DFT results

We ran PBEsol on a (100)-oriented Cu4Ni3 surface (C2/m, no. 12) (12.3 Å thick layer) and found that its mean nearest-neighbor separation is 2.434 angstrom, its geometric slab thickness excluding atomic radii is 11.55 angstrom and its closest atom–atom distance is 2.385 angstrom.